Q: What does r2SCAN give for Rb3TlBe2F8 in P-3m1, trigonal?
A: The average Bader volume of Rb is 26.7 Å3, the average Bader volume of Tl is 28.8 Å3, the average Bader volume of Be is 1.3 Å3 and the average Bader volume of F is 16.9 Å3.